{"formula": "amorphous Ga2O3", "case": "Ga atom (bonded to 4 O; 3.24 Å from the defect) at an O vacancy holding one H (charge +1; as H on metal; the missing O was bonded to 3 Ga; nearest metals Ga at 1.9 Å, Ga at 2.2 Å, Ga at 2.2 Å, Ga at 3.2 Å and Ga at 3.4 Å)", "xc": "HSE06 on r2SCAN geometries", "remark": "such values missed their lab check; a learned potential made the glass; the sign means little, as η is near 1", "quadrupole interaction constant C_Q of the ⁷¹Ga nucleus [MHz]": 3.9}
{"formula": "amorphous indium-gallium oxide (1:5 In:Ga)", "case": "Ga atom (bonded to 4 O at 1.80 to 1.85 Å), defect-free, melt-quenched sample 8", "xc": "r2SCAN with semicore states", "remark": "such values missed their lab check; a learned potential made the glass", "quadrupole interaction constant C_Q of the ⁷¹Ga nucleus [MHz]": -11.6}